Calculated properties

a-In–Ga–Zn–O with cation ratio In:Ga:Zn = 1:4:1, O atom (bonded to 1 In, 1 Ga and 1 Zn; 3.44 Å from the defect) at an O vacancy with one H 2.0 Å away (charge -1; as H on metal; the missing O was bonded to 1 In and 2 Ga; the metals nearest to the vacant site are Ga at 1.5 Å, In at 1.6 Å, Ga at 2.3 Å, Ga at 3.3 Å and Zn at 3.6 Å); r²SCAN (remark: such values missed their lab check; a learned potential made the glass; metals trap two of the electrons, and in HSE06 such forms are almost never as stable as charge +1); quadrupole coupling C_Q of ¹⁷O: 3.96 MHz; field-gradient asymmetry η: 0.53
centrosymmetric orthorhombic (Pbcn) HfO2 with Ti dopants on 12.5% of the metal sites, in-plane lattice fixed to the polar phase's (001) plane at -2% biaxial strain, most stable orientation of this phase, one Hf28Ti4O64 special quasirandom structure; r2SCAN+rVV10 (remark: not checked against measurements); shortest edge of the pseudocubic cell: 4.878 Å; middle edge of the pseudocubic cell: 5.108 Å; longest edge of the pseudocubic cell: 5.684 Å
zircon-type ZrSiO4, F-on-O substitution paired with H in an interstitial position (F_{O}–H_{i}), charge 0, C1 symmetry, local vibrational mode: the 2nd highest of 4, a bend or wag of H across its bond to Si; HSE06 at r2SCAN's lattice; harmonic wavenumber: 1366 cm-1
bare monoclinic HfO2(001), O atom (in CHO2; bonded to C, and to Hf of the surface; one of 2 alike) of reacted HCOOH (split into CHO2 (on Hf) and H (on O)), coverage 0.95 per nm²; HSE06 ΔSCF on r2SCAN+rVV10 geometries (remark: its lab check passed, but had no case like this; the surface is metastable, as it has a lower form; other products may be lower); core-level O 1s binding energy (from the vacuum level of the adsorbate-free surface, calibrated to one measured line): 538.33 eV; core-level O 1s binding-energy shift (relative to the substrate's own line): 2.29 eV
β-Si3N4 (0001) with surface densities of 6.0 nm⁻² for NH2 and 6.0 nm⁻² for NH, C atom (in a molecule with no bond to the surface; bonded to 3 H and N; one of 4 alike) of intact adsorbed Mo(NtBu)2(NMe2)2, 0.67 nm⁻² coverage; r2SCAN ΔSCF on r2SCAN+rVV10 geometries (remark: not checked against measurements); core-level C 1s binding-energy shift (relative to C bonded to 3 H and N in gaseous Mo(NtBu)2(NMe2)2): -0.89 eV; initial-state part of the C 1s shift (relative to C bonded to 3 H and N in gaseous Mo(NtBu)2(NMe2)2): 0.01 eV; final-state (screening) part of the C 1s shift (relative to C bonded to 3 H and N in gaseous Mo(NtBu)2(NMe2)2): -0.90 eV
one sulfur atom on suspended defect-free monolayer 1H-MoS2, saddle-point configuration for penetration; r2SCAN+rVV10 (remark: bonds of the sheet break open; the guest pulls one of the sheet's atoms from its place; changing places with one of the sheet's atoms may be far easier); deformation energy of the sheet: 7.85 eV; net spin moment: 0.00 μB
amorphous gallium-zinc oxide (5:1 Ga:Zn), H atom (neighbours Ga at 1.63 Å (which has 4 O), Ga at 1.81 Å (4 O); nearest O at 2.31 and 2.47 Å) at an O vacancy with one H 2.1 Å away (charge -1; as H on metal; the missing O was bonded to 3 Ga; the metals nearest to the vacant site are Ga at 1.5 Å, Ga at 1.7 Å, Ga at 2.5 Å, Ga at 3.5 Å and Zn at 3.5 Å); HSE06 on r2SCAN geometries (remark: such values missed their lab check, which had only other elements; a learned potential made the glass; metals trap two of the electrons); quadrupole coupling C_Q of ²H: 0.074 MHz; field-gradient asymmetry η: 0.35
substitutional Si on the Ga site near the interface of Si3N4 on the polar faces of GaN, depth 5.9 Å in the GaN, Ga-polar (0001) face against Si3N4, interface 1; TASK (remark: one site in one model; shallow levels aren't counted); stable charge across the gap of GaN: 1 e
4H-SiC (P6_3mc), Mg-on-Si substitution paired with O in an interstitial position (Mg_{Si}–O_{i}), lowest-energy structure taken separately for each charge; HSE (remark: not checked against measurements); transition level above the valence band top at a hydrostatic volume change of -1.5% (0/-1): 0.932 eV; transition level above the valence band top at a hydrostatic volume change of +1.5% (0/-1): 0.897 eV; transition level above the valence band top at -2% biaxial strain in the (001) plane (0/-1): 0.849 eV; transition level above the valence band top at +2% biaxial strain in the (001) plane (0/-1): 0.789 eV; transition level above the valence band top at -1% strain under uniaxial stress along [100] in the most favourable orientation (0/-1): 0.830 eV; transition level above the valence band top at +1% strain under uniaxial stress along [100] in the most favourable orientation (0/-1): 0.864 eV
clean Pt(111), F atom (bonded to Pt of the surface; F-surface Pt 1.95 Å) of reacted ClF3 (split into ClF (on Pt) and 2 × F (on Pt)), 0.94 nm⁻² coverage; r2SCAN on r2SCAN+rVV10 geometries (remark: other products may be lower); Bader charge of F (ground state): -0.55 e; Bader charge of F (with the core hole, counting its charge): 0.01 e; adsorbate's gain of Bader electrons with the core hole (which overstates the charge transfer): 0.51
one excess Ti atom in hydrogenated a-SiCN at 39 at.% H, net charge +1, Fermi energy at midgap, cell average over ground-state sites; PBEsol on r2SCAN geometries (remark: not checked against measurements; the glass is a bond-switching model); solution energy (against bulk Ti): 0.77 eV; solution energy (against a free Ti atom): -5.05 eV
amorphous In-Ga-Zn oxide (In:Ga:Zn = 1:3:2), O atom (neighbours Zn at 1.94 Å (which has 4 O), Zn at 2.01 Å (4 O), Zn at 2.06 Å (4 O), In at 2.17 Å (6 O)), defect-free, quenched sample 8, 1 eV broadening, energy scale calibrated to ZnO's measured peak; r2SCAN with half a core hole (remark: not checked against measurements; a learned potential made the glass); peak cross-section of the O K-edge absorption (1st of 3 peaks): 1.00 Mb; peak cross-section of the O K-edge absorption (2nd of 3 peaks): 1.05 Mb; peak cross-section of the O K-edge absorption (3rd of 3 peaks): 1.13 Mb
clean Mo(110), band of the rock of CH3 bonded to O (2 modes per cell) at the reacting site before the step OMe* → O* + CH3* (earlier: OMe is adsorbed alone), in-plane cell area of 1.1 nm²; GGA-PBEsol (remark: such values missed their lab check in r2SCAN+rVV10); harmonic wavenumber (intensity-weighted mean): 1113 cm-1
fluorite CeO2, Ar in an interstitial position (Ar_{i}); HSE (remark: this charge state isn't settled); distance from the Ar atom to its nearest neighbour, O (charge 0): 2.51 Å; distance from the Ar atom to its nearest neighbour, O (charge -1): 2.52 Å
hydroxylated α-cristobalite SiO2(101) (single silanols, 4.9 OH/nm²), band of the bend of CH bonded to two C and Ru (the 8th highest in wavenumber of 8 such; 2 modes per cell) at the reacting site after the step Ru(chd)(CO)3 → Ru(chd)(CO)2* + CO (chd = 1,3-cyclohexadiene), in-plane cell area of 1.6 nm²; r2SCAN+rVV10 (remark: the product may have lower forms); share of the named motion in the band: 68 %
diffusion of the interstitial C along the coincidence interface of IrAl(110) with O-terminated α-quartz SiO2(0001), 10:6 surface unit cells, twist angle 0°, in-plane strain in SiO2 of 1.4% and -0.6%; r²SCAN (remark: this method missed its lab check; an idealized interface); migration barrier (along [001]): 2.71 eV; migration barrier (along [1-10]): 2.32 eV; migration barrier in the easiest direction minus the bulk's: 2.10 eV; migration barrier in the easiest direction minus the bulk's, plus the segregation energy: -2.88 eV
substitutional Ga on the Si site near the interface of SiO2 on the polar faces of Al0.25Ga0.75N, a-SiO2, 2.3 Å from interface 1 on metal-polar Al0.25Ga0.75N(0001), site with 4 O neighbours; TASK (remark: one site in one model; shallow levels aren't counted); stable charge across the gap of Al0.25Ga0.75N: -1 e
Sn in place of one Si atom in the top plane of the Si-terminated C49-TiSi2(021) surface, axes a < c < b; BEEF-vdW on rescaled rev-vdW-DF2 geometries (remark: the same calculation in rev-vdW-DF2 missed its lab check on pure metals; the real surface would probably be partly covered by its own adatoms); substitution energy (Sn taken from solid α-Sn, Si returned to solid Si): -0.30 eV; segregation energy (from the like site 5.4 Å deep, negative if this site is favored): -2.02 eV
gas-phase DEA channel Cr(CO)5(PF3) + e⁻ → Cr(CO)5⁻ + PF3; B2GP-PLYP-D3(BJ)//ωB97X-D3(BJ) (remark: not checked against measurements; spin-contaminated); thermochemical threshold energy at 0 K: 0.27 eV
rearranged form of fluorinated α-Al2O3(1-102), with terminal F and bridging F, after replacing 4.9 O per nm² by 2 F each, surface area of 1.22 nm² per cell; rev-vdW-DF2//r2SCAN+rVV10 (remark: a rebuilt layer, which a real surface needn't reach); shift of the vacuum level from the unmodified surface (against the potential deep in the slab): 0.92 eV
Si2Cl6(ad) → 2 SiCl3(ad) on Si-terminated TaSi2(10-12), precovered with 7.9 Cl per nm², in-plane cell area 1.53 nm²; harmonic transition-state theory on r2SCAN+rVV10//rev-vdW-DF2 (remark: the same calculation in rev-vdW-DF2 missed its lab check on clean surfaces' barriers; the surface itself rearranges; the layer rearranges into a lower form than its reference; an adsorbed state may be short-lived; the barrier may be too high, as the path starts above the reactants' lowest state; counts from the reactant's rearranged layer; the top may be too high, as its layer is in a higher form than the reactant's; may include a further rebuilding of the surface; DFT didn't follow the whole path; may be too fast, as any rise to the separated fragments isn't counted); log10 of the forward rate constant in s⁻¹ (200 °C): -20.2; log10 of the forward rate constant in s⁻¹ (300 °C): -14.7; log10 of the forward rate constant in s⁻¹ (400 °C): -10.8
amorphous indium-gallium oxide (2:1 In:Ga), In atom (bonded to 5 O; to 6 O without the defect; 3.98 Å from the defect) at an O vacancy (charge 0; the missing O was bonded to 2 In and 1 Ga; nearest metals Ga at 1.5 Å, In at 1.9 Å, In at 2.4 Å, In at 3.2 Å and Ga at 3.3 Å); LAK on r2SCAN geometries (remark: such values missed their lab check, which had only other elements; a learned potential made the glass); quadrupole coupling C_Q of ¹¹⁵In: 256 MHz
one Zn_N substitutional defect in the outermost atomic plane of the ε-TaN(10-11) surface with N termination, structural relaxation displaces zinc from the site; r2SCAN+rVV10 on rescaled rev-vdW-DF2 geometries (remark: the same calculation in rev-vdW-DF2 missed its lab check on pure metals; metastable, as the impurity lies lower away from the site); substitution energy (Zn taken from solid Zn, N returned to gaseous NH3 minus 3/2 H2): 2.31 eV; segregation energy (from the like site 4.8 Å deep, negative if this site is favored): -5.42 eV
reaction Ti(C2H5)CpCl2* → TiCpCl2* + C2H5* on Al-terminated Al3Ti(110); RPBE//rev-vdW-DF2 (remark: a bond is so stretched that an adsorbate may be little more than its pieces; no saddle was found on the path); energy of the proposed path's top above the adsorbed reactant: 0.28 eV
ZnTe, Al-on-Zn substitution paired with H in an interstitial position (Al_{Zn}–H_{i}), lowest-energy structure taken separately for each charge; HSE (remark: not checked against measurements); change in formation energy at a hydrostatic volume change of -1.5% (charge 0): 15 meV; change in formation energy at a hydrostatic volume change of +1.5% (charge 0): -18 meV; change in formation energy at -2% biaxial strain in the (001) plane in the most favourable orientation (charge 0): 23 meV; change in formation energy at +2% biaxial strain in the (001) plane in the most favourable orientation (charge 0): -18 meV; change in formation energy at -1% strain under uniaxial stress along [110] in the most favourable orientation (charge 0): -1 meV; change in formation energy at +1% strain under uniaxial stress along [110] in the most favourable orientation (charge 0): -10 meV
the second transition state in the aqueous cleavage of the Hf-N bond of Hf(OH)3-NHHf(OH)3 (a cluster model of the oxidised surface of a nitride of Hf) by H2O2 (keeping its O-O bond), 3 further explicit waters, etchant at 1 mol/L, a path on which the metal first binds the new group; at this point: H transfer; ωB97M-V/SMD//B3LYP-D4; Hf-N Wiberg bond order (bond to the leaving group): 0.45; intrinsic atomic orbital charge on the central Hf: 1.70 e; intrinsic atomic orbital charge on the leaving N: -1.00 e
gas-phase ligand-exchange reaction GaH2(CH3) + AlH3 → GaH3 + AlH2(CH3); ωB97X-D3(BJ); Ga-C distance (reacting bond in the first reactant): 1.96 Å; Ga-C Mayer bond order (reacting bond in the first reactant): 1.04; Hirshfeld charge on the Ga in the first reactant: 0.43 e; Al-H distance (reacting bond in the second reactant): 1.59 Å; Al-H Mayer bond order (reacting bond in the second reactant): 0.95; Hirshfeld charge on the Al in the second reactant: 0.49 e
a-In–Ga–Zn–O with cation ratio In:Ga:Zn = 3:1:1, In atom (bonded to 5 O and 1 H; to 6 O without the defect; 1.99 Å from the defect) at an O vacancy holding two H (charge +2; as one H on metal and a hydroxyl; the missing O was bonded to 3 In and 1 Zn; nearest metals In at 2.1 Å, In at 2.2 Å, Zn at 2.7 Å, In at 2.7 Å and Zn at 2.9 Å); HSE06 on r2SCAN geometries (remark: such values missed their lab check, which had only other elements; a learned potential made the glass); quadrupole coupling C_Q of ¹¹⁵In: -142 MHz
addition reaction MoO2Cl2 + HF → MoO(OH)Cl2F in the gas phase; r2SCAN-D4//ωB97X-D3(BJ) (remark: not checked against measurements); activation enthalpy at 298 K (from separated reactants, singlet path): 38.2 kJ/mol
atomic Cl on the Al-terminated NiAl(100) surface, 1.5 Cl atoms/nm², most stable site; rev-vdW-DF2; height of Cl above the clean surface's top atoms: 2.33 Å; distance from Cl to the nearest Al: 2.18 Å; Bader charge of Cl: -0.84 e
amorphous In-Ga-Zn oxide (In:Ga:Zn = 4:1:1), O atom (neighbours Ga at 1.82 Å (which has 4 O), In at 2.10 Å (4 O), In at 2.14 Å (5 O); 2.39 Å from the defect) at an O vacancy (charge 0; the missing O was bonded to 2 In and 1 Ga; nearest metals Ga at 1.6 Å, In at 1.8 Å, In at 2.5 Å, In at 3.3 Å and In at 3.5 Å), 1 eV broadening, energy scale calibrated to ZnO's measured peak; r2SCAN with a full core hole (remark: such values missed their lab check; a learned potential made the glass); onset of the O K-edge absorption (where the cross-section reaches 0.25 Mb): 531.66 eV; centroid of the O K-edge absorption (over 528 to 548 eV): 538.48 eV; peak energy of the O K-edge absorption (1st of 3 peaks): 534.3 eV; peak energy of the O K-edge absorption (2nd of 3 peaks): 537.4 eV; peak energy of the O K-edge absorption (3rd of 3 peaks): 545.5 eV
tetragonal rutile SnO2, Au-on-Sn substitution (Au_{Sn}), charge 0, spin 1/2, about C2h symmetry, nucleus: Sn with 6 O at 2.01 to 2.07 Å, 3.22 Å from the atom with the most spin, mean of 2 alike; DD-PBE0 on HSE06 geometries (remark: the isotropic part lacks core polarization); isotropic ¹¹⁹Sn hyperfine coupling a: 140 MHz; axial ¹¹⁹Sn hyperfine coupling b (A∥ = a + 2b): -6.23 MHz